crystal & space group & case & method & remark & result \\
\hline
a-SiO₂ (4.1 OH/nm²) & - & band of the antisymmetric C-H stretch of CH2 bonded to C and N (2 modes per cell) at the reacting site after the step O-H* + Hf(NEtMe)4 → O-Hf(NEtMe)3* + HNEtMe, cell area 1.5 nm² & r2SCAN+rVV10 & not checked against measurements; one small patch, and a learned potential made the glass; the product may have lower forms & infrared intensity (per cell, field normal to the surface) 31 km/mol \\
amorphous In-Ga-Zn oxide (In:Ga:Zn = 1:1:4) & - & O atom (neighbours Zn at 1.92 Å (which has 4 O), Zn at 1.96 Å (4 O), Zn at 1.97 Å (4 O), Zn at 2.03 Å (4 O)), defect-free, quenched sample 4 & HSE06 ΔSCF on r2SCAN geometries & not checked against measurements; a learned potential made the glass & core-level O 1s binding-energy shift (relative to its element's mean in the defect-free film) -0.38 eV \\
(2×1) phase of H-capped Si(001) & - & reaction SnCl2(g) + H* → SnHCl2* (insertion in a surface bond) at a surface Si atom, 2.36 nm² supercell & HSE06-D3(BJ)//r2SCAN+rVV10 & not checked against measurements & activation barrier (from the adsorbed state) 1.51 eV; transition-state energy (relative to the separated reactants) 0.72 eV; reverse barrier 1.40 eV; overall barrier (largest rise from any state to a later one) 1.51 eV \\
bare Mo(110) versus amorphous Si₃N₄ with 4.3 NH₂ and 4.3 NH per nm² & - & initial uptake of Mo(CO)6 after the inhibitor 1,3-dimethylimidazol-2-ylidene (100 Pa; a layer with a one-molecule gap in each cell wherever it stays), precursor pressure of 10 Pa & transition-state theory on optB88-vdW//r2SCAN+rVV10 (no better than guessing on published processes) & r2SCAN+rVV10 missed its lab check on sticking probabilities; first steps on ideal surfaces, not a film's selectivity; one patch of a glass that a learned potential made; the slab has a lower form; this approach missed its lab check on selectivity; uptake on Mo(110) is rough & log10 of the uptake rate on Mo(110) over that on Si3N4 (150 °C) 10.4; log10 of the uptake rate on Mo(110) over that on Si3N4 (250 °C) 9.2; log10 of the uptake rate on Mo(110) over that on Si3N4 (350 °C) 8.4 \\
polar orthorhombic (Pca21) HfO2 & - & (101) film at 0% biaxial strain, single domain, axis 1 the long one and 3 along the polarization as counted from fluorite & DFT (r2SCAN) & not checked against measurements & piezoelectric constant d33,f of a clamped film (along its normal) -3.73 pm/V \\
Ru & P6₃/mmc & step edge parallel to [12̄10] (vicinal tilt toward (101̄0)) between (101̄1) terraces, one-layer step derived from non-reconstructed vicinal (303̄2), 13.4 Å terraces capped by a narrowly spaced plane pair, second most energetically favorable edge termination at the PBEsol level, its lowest-coordination site being Ru with 6 nearest neighbors, mean value for Ru atoms having 9 neighbors inside a 3.15 Å radius & DFT-PBEsol & - & outward displacement from the bulk site (normal to the vicinal surface) -0.06 Å; mean change in its bond lengths from the bulk -1.1 %; centre of its occupied d states (relative to the Fermi level) -2.78 eV \\
in-plane Al-vacancy migration at the Σ3(112)[11̄0] symmetric tilt GB in NiAl (CsCl type) & - & - & RPBE & not checked against measurements & segregation energy from the same defect in bulk NiAl (negative if bound) -0.34 eV \\
V_O containing one H in a-InGaZnO₄ & - & average of 4 sites, each surrounded by 2 Ga + 1 Zn & hybrid DFT (HSE06) & a learned potential made the glass; not checked against measurements & reaction energy per H of filling the vacancy from H2 gas (negative if favourable) (charge 0 when empty and +1 when filled, Fermi level at the conduction band minimum) -0.65 eV \\
CH₂CHCCH* → CHCHCCH* + H* on the Ni/Si-terminated NiSi(010) surface (lattice parameters b < a < c) & - & - & rev-vdW-DF2 & this method missed its lab check & activation barrier from the adsorbed reactant 0.99 eV; energy of the transition state relative to the gas-phase reactant -2.47 eV \\
Pt(111) with 8.4 F/nm² on the terrace & - & etch step *PtF3 + *F → PtF4(g) (the Pt is an adatom, and takes F from the terrace), 1.07 nm² surface cell & r2SCAN+rVV10 & - & Bader charge of the reacting Pt atom at the transition state 1.25 e; Bader charge of the reacting F atom at the transition state -0.54 e \\
interstitial O₂ molecule in a-InZnO with In:Zn = 2:1 & - & at a site beside a void where it rests at charge 0 as a triplet O2 molecule, with O bonded to no metal, and O bonded to Zn at 2.27 Å, Zn at 2.45 Å, Fermi level at the conduction band minimum, against O2 gas & HSE06 (relaxed in HSE06) & a learned potential made the glass; not checked against measurements, and a related check on crystals missed; without dispersion; one site in one model & formation energy (charge 0) 1.19 eV; formation energy (charge -1) 0.88 eV; formation energy (charge -2) 0.61 eV \\
rutile GeO₂ & P4₂/mnm & Mo_Ge defect, most stable configuration of each charge state & hybrid DFT (HSE06) & the supercell may bias an open shell's anisotropy; not checked against measurements & change in formation energy at a hydrostatic volume change of -1.5% (charge 0) 151 meV; change in formation energy at a hydrostatic volume change of +1.5% (charge 0) -140 meV; change in formation energy at -2% biaxial strain in the (001) plane (charge 0) 190 meV; change in formation energy at +2% biaxial strain in the (001) plane (charge 0) -112 meV; change in formation energy at -1% strain under uniaxial stress along [100] (charge 0) 21 meV; change in formation energy at +1% strain under uniaxial stress along [100] (charge 0) -21 meV \\